Calculated properties

## Si32P4O74 supercell representing PSG with Si/P = 8, reaction P-O + H2 → P-H + H-O of one molecule with one P-O bond, minimum over the sampled bonds of this type
PBE0-D3(BJ) on r²SCAN+rVV10 geometries results
remark: the same calculation in r2SCAN+rVV10 missed its lab check on reaction energies; the glass is a bond-switching model
energy of the product minus that of the free molecule plus the empty glass: -0.23 eV

## amorphous gallium zinc oxide with an atomic Ga:Zn ratio of 1:5, O atom (bonded to 1 Ga and 3 Zn; 2.90 Å from the defect) at an O vacancy holding one H (charge +1; as H on metal; the missing O was bonded to 4 Zn; nearest metals Zn at 1.7 Å, Zn at 2.1 Å, Zn at 2.7 Å, Zn at 2.7 Å and Ga at 3.2 Å)
r²SCAN results
remark: such values missed their lab check; a learned potential made the glass
¹⁷O C_Q: 2.34 MHz
η (EFG): 0.21

## Si, Sn–N complex (Sn_Si–N_i), charge +1, Cs symmetry, local vibrational mode: the highest of 3
PBEsol at r²SCAN's lattice results
remark: the structure may be metastable in r2SCAN
harmonic frequency calculated in the 64-atom host supercell with one k-point: 922 cm-1

## MgO in Fm-3m, B on Mg's site next to B on Mg's site, in its lowest form at each charge
DD-r²SCAN results
remark: not checked against measurements
minimum principal component of the elastic dipole tensor for q = 0 (positive = expansive): -8.6 eV
P_2 (q = 0), elastic dipole tensor eigenvalue with P_1 ≤ P_2 ≤ P_3 (positive for expansion): -3.2 eV
maximum eigenvalue of the elastic dipole tensor P_ij for q = 0 (positive = expansive): 21.2 eV

## (101) face of alpha-cristobalite SiO2 carrying 4.9 hydroxyls per square nanometre as single silanols, O atom (in C4H13N2OZr; bonded to H and Zr; accepting an H bond from O) of the adsorbed product of the step O-Zr(NMe2)3* + H2O → O-Zr(NMe2)2(OH)* + HNMe2 (earlier: Zr(NMe2)4 binds at O-H and loses NMe2 as HNMe2), coverage 0.61 × 10¹⁴ cm⁻²
HSE06 ΔSCF on r²SCAN+rVV10 geometries results
remark: its lab check passed, but had no case like this; the product may have lower forms
O 1s core-level binding energy (CLBE, from the surface's pre-adsorption vacuum level, aligned to one measured peak): 537.37 eV
ΔE_B(O 1s) relative to the substrate line: -0.59 eV

## gas-phase dissociative electron attachment e⁻ + Mo(dmae) → Mo + dmae⁻, dmae: 2-dimethylaminoethoxo
r²SCAN-D4//ωB97X-D3(BJ) results
remark: not checked against measurements
minimum energy thermochemically required for the reaction at 0 K: 1.49 eV

## adsorbed Mo monomer on Ti(0001) stretched biaxially by 1.5%
r²SCAN+rVV10 results
remark: this method missed its lab check on metal adatoms; functionals disagree on its spin
energy change on adsorbing an isolated atom on the surface (negative if bound): -3.982 eV

## reaction Ni(tmeda)Cl2(g) + 6 SiH3Cl(g) → NiSi2(s) + tmeda(g) + 4 SiCl2(g) + 9 H2(g), tmeda: tetramethylethylenediamine
optB88-vdW//rev-vdW-DF2 results
remark: this method missed its lab check, putting depositions too far uphill
electronic contribution to the reaction energy: 3.43 eV
free energy change of the reaction at 200 °C, 1 bar of each gas: -1.38 eV
free energy change of the reaction at 300 °C, 1 bar of each gas: -2.26 eV
free energy change of the reaction at 400 °C, 1 bar of each gas: -3.15 eV

## pristine mixed-dimer-terminated InP(001)-2×4, reaction In(CH3)3(g) → In(CH3)2* + CH3* (dissociative adsorption; In(CH3)2 goes to the P atom and CH3 to the In atom) at the two atoms of one dimer (bare In and bare P), A = 2.77 nm² per surface cell
rev-vdW-DF2//r²SCAN+rVV10 results
remark: r2SCAN+rVV10 missed its lab check on barriers
energy barrier measured from the adsorbed state: 0.30 eV
ΔE‡ measured from the infinitely separated reactants: -0.48 eV
activation energy for the back reaction: 0.69 eV

## (111) face of bare copper, ordered monolayer of the thiol C18H38S (R-SH → RS* + ½ H2, R = octadecyl), molecular coverage 5.21 nm⁻², 2 per periodic cell
optB88-vdW on rev-vdW-DF2 geometries results
remark: this kind of calculation missed its lab check; without the metal adatoms that real thiolates bind; such changes were mostly too negative; noisy by about 0.05 eV
ΔΦ: -1.43 eV

## a shorted capacitor of polar (Pca21) Hf0.5Zr0.5O2 (001) between Si-ended MoSi2(001) electrodes, 8 cation planes thick, ordered alloy, tetragonal MoSi2 strained to fit the film, abrupt single-domain model, polarization counted from cubic fluorite, polarized from bottom to top, with one O moved from the film's outermost layer into the electrode at the bottom interface, one per 53 Å², neutral cell, planes counted from the interface that the polarization points away from
r²SCAN+rVV10 results
remark: not checked against measurements
g(E_F) for cation layer 1: 0.034 per eV per cation
g(E_F) for cation layer 2: 0.0012 per eV per cation
g(E_F) for cation layer 3: 9.2e-05 per eV per cation
g(E_F) for cation layer 4: 9.9e-06 per eV per cation
g(E_F) for cation layer 5: 3.2e-05 per eV per cation
g(E_F) for cation layer 6: 0.00037 per eV per cation

## gas-phase dissociative ionization e⁻ + Sb(vinyl)3 → Sb(vinyl)2 + C2H3⁺ + 2 e⁻
B2GP-PLYP-D3(BJ)//ωB97X-D3(BJ) results
remark: not checked against measurements
minimum energy thermochemically required for the reaction at 0 K: 11.31 eV

## cubic diamond (C), Mo at an interstitial site, best-case growth conditions for incorporation, μ_Mo = -0.43 eV with the elemental standard state as zero
r²SCAN with HSE06 band edges results
remark: a lower state may be missing; not converged with the cell's size; not checked against measurements
formation energy at the VBM for charge state +1: 18.88 eV
formation energy at the VBM for charge state 0: 19.82 eV
formation energy at the VBM for charge state -1: 24.79 eV
midgap formation energy: 19.82 eV

## an isolated pair of neutral Be and La atoms, lowest electronic state found, the interaction energy over the bare nuclei's repulsion
scalar-relativistic r²SCAN results
remark: not checked against measurements
screening function φ(0.4 Å): 0.110
screening function φ(0.45 Å): 0.0920
screening function φ(0.5 Å): 0.0771
screening function φ(0.6 Å): 0.0540

## 5-layer stack of WS2 in AbA BaB AcA CaC AcA stacking, site order: bottom to top, uppercase = anion
HSE06 on r²SCAN+rVV10 geometries results
remark: not checked against measurements
average electrostatic potential at the atoms of layer 2 relative to those of layer 1 (layers numbered from the bottom): 6.4 mV
average electrostatic potential at the atoms of layer 3 relative to those of layer 2 (layers numbered from the bottom): -49.4 mV
average electrostatic potential at the atoms of layer 4 relative to those of layer 3 (layers numbered from the bottom): -0.7 mV
average electrostatic potential at the atoms of layer 5 relative to those of layer 4 (layers numbered from the bottom): -6.2 mV

## gas-phase dissociative electron attachment e⁻ + FeCpH(CO) → FeCpH⁻ + CO
B2GP-PLYP-D3(BJ)//ωB97X-D3(BJ) results
remark: not checked against measurements
minimum energy thermochemically required for the reaction at 0 K: 0.18 eV

## [Co(H2O)6]³⁺ + NO3⁻ ⇌ [Co(NO3)(H2O)5]²⁺ + H2O in water, ligand, in any protonation state: nitrate
ωB97M-V/C-PCM//B3LYP-D4 with no outer waters results
remark: the same calculation in ωB97M-V/SMD missed its lab check
log K for binding at 25 °C: 12.6

## the aqueous cleavage of the B-F bond of [B(OH)3-F]⁻ by water (helped by HF), 3 further explicit waters, etchant at 1 mol/L, dissociative path
ωB97M-V/SMD//B3LYP-D4 results
remark: this method missed its lab check
gas-phase electronic component of the free-energy barrier at 25 °C: -127.2 kJ/mol
solvation part of ΔG_act (continuum model, T = 25 °C): 102.5 kJ/mol
ΔZPE term of the free-energy barrier ΔG‡ at 25 °C: 6.9 kJ/mol
thermal enthalpy component of the free energy barrier at 25 °C: -1.7 kJ/mol
entropic component of the activation free energy (−TΔS, 25 °C): 54.3 kJ/mol

## reaction CoCp2* + O* → Co(cyclo[CCHCHCHCH])(Cp)* + OH* on Co(0001)
rev-vdW-DF2 results
breaking C-H bond distance at the TS: 1.43 Å
forming H-O bond distance at the TS: 1.30 Å
magnitude of the TS imaginary frequency with the slab atoms held fixed: 1451 cm-1
net Bader charge of the adsorbate at the transition state: -0.67 e
ZPE(TS) − ZPE(reactant state): -0.16 eV

## cyclo[CH(SiCl2)CHCHCHCH] adsorbed on Si-terminated IrSi(011) (axes b < a < c)
rev-vdW-DF2 results
q_ads (Bader): -0.89 e
adsorption-induced work function shift Δφ for a surface area of 1.57 nm² per adsorbate: -0.19 eV
highest-frequency harmonic mode of the adsorbate: 3094 cm-1

## sapphire (Al2O3), substitutional Co on the Al site, orientation-averaged, defect charge -1, spin moment 3 μ_B, neglecting scattering by free electrons and holes
PBEsol (partly with r²SCAN force constants) + T-matrix and Boltzmann transport results
remark: the same calculation in r2SCAN missed its lab check on dopants that give free carriers; the defect's scattering is probably a little low; leaves out scattering by the defect's spin or reorientation
lattice thermal conductivity at 300 K for a defect concentration of 1 × 10¹⁷ cm⁻³: 36.5 W/m-K
κ_L at 300 K with 1 × 10¹⁸ defects/cm³: 36.4 W/m-K
lattice thermal conductivity κ_l (300 K, 1e19 defects/cm³): 35.5 W/m-K
lattice thermal conductivity (LTC) with 1 × 10^20 defects/cm^3 at T = 300 K: 30.2 W/m-K
phononic thermal conductivity at 300 K with 1 × 10²¹ defects per cubic centimetre: 18.2 W/m-K

## amorphous indium gallium oxide with an atomic In:Ga ratio of 1:2, Ga atom (bonded to 5 O at 1.82 to 2.03 Å), defect-free quenched configuration #1
LAK on r²SCAN geometries results
remark: such values missed their lab check; a learned potential made the glass
NQCC C_Q for Ga-71: -35.9 MHz

## gaseous VO(OH), name: hydroxooxovanadium
ωB97M-V//ωB97X-D3(BJ) results
energy of the relaxed cation relative to the cation at the neutral geometry: -0.69 eV
anion relaxation energy (E_relaxed − E_neutral geometry): -0.16 eV

## Al(CH3)2F* fragmentation step giving Al(CH3)F* + CH3* on an Ru(0001) slab
harmonic transition-state theory on optB88-vdW//rev-vdW-DF2 results
remark: the same calculation in rev-vdW-DF2 missed its lab check on barriers; no saddle, as the path falls straight to the products; a reactant or product has no intact minimum
base-10 logarithm of the per-site reverse rate constant in s⁻¹ at 300 °C and unit coverages: 10.3

## HfO2 with the monoclinic P21/c structure, Yb acceptors on 18.8% of the cation sublattice, O-site vacancies (4.69%) providing charge compensation, stress-free, Hf26Yb6O61 SQS supercell, one configuration
r²SCAN results
remark: not checked against measurements
average ion-clamped dielectric constant ε_∞: 4.35

## clean Si(001)-(2×1), reaction SiH3CH3(g) → SiH2CH3* + H* (dissociative adsorption; SiH2CH3 goes to the As atom and H to the Si atom) at the two atoms of one dimer (bare Si and bare As), A = 2.36 nm² per surface cell
rev-vdW-DF2//r²SCAN+rVV10 results
remark: r2SCAN+rVV10 missed its lab check on barriers
energy barrier measured from the adsorbed state: 0.61 eV
ΔE‡ measured from the infinitely separated reactants: 0.13 eV
activation energy for the back reaction: 1.42 eV

## gas-phase reaction [InMe2(SMe)]2 → 2 InMe2(SMe)
CCSD(T)//PBE0-D3(BJ) results
remark: not checked against measurements
dissociation enthalpy ΔH at 298 K: 160.6 kJ/mol

## homogeneous gas reaction WO2Cl2 + HCl → WO(OH)Cl3 (addition route)
ωB97M-V//ωB97X-D3(BJ) results
remark: not checked against measurements
enthalpy change of the reaction at 298 K: -34.7 kJ/mol
reaction free energy ΔG at 100 °C and 1 bar: 16.6 kJ/mol
reaction free energy ΔG at 200 °C and 1 bar: 30.7 kJ/mol
reaction free energy ΔG at 300 °C and 1 bar: 44.8 kJ/mol
reaction free energy ΔG at 400 °C and 1 bar: 58.7 kJ/mol

## GaAs (F-43m) with a substitutional cadmium concentration of 1.4×10²¹ cm⁻³ (6.25% of the gallium sublattice), periodic charge-neutral doping, pristine r2SCAN lattice constants, SOC not included
HSE06 on r²SCAN geometries results
remark: this method missed its lab check
blue shift of the absorption edge: 0.560 eV
optical effective mass of holes m*_opt: 0.441 m_e
bare free-carrier plasmon energy: 2.07 eV

## clean (110) surface of tungsten, Cl atom (in Cl2HSi; bonded to Si, and to W of the surface) of reacted SiHCl3 (split into Cl2HSi (on W) and Cl (on W)), coverage 0.88 × 10¹⁴ cm⁻²
r²SCAN ΔSCF on r²SCAN+rVV10 geometries results
remark: its lab check passed, but had no case like this; other products may be lower
Cl 2p3/2 XPS peak position on a Fermi-referenced binding-energy scale calibrated with one measured line: 198.70 eV

## low-density a-InGaZnO4 model with ρ = 5.53 g·cm⁻³, Ga atom (bonded to 4 O at 1.81 to 1.89 Å), defect-free quenched configuration #5
HSE06 on r²SCAN geometries results
remark: such values missed their lab check; a learned potential made the glass
NQCC C_Q for Ga-71: -15.9 MHz

## gaseous MoCl2(NCMe)2, name: bis(acetonitrile)dichloromolybdenum
ωB97M-V without VV10//ωB97X-D3(BJ) results
remark: not checked against measurements
mean static electronic polarizability ⟨α⟩: 21.2 Å3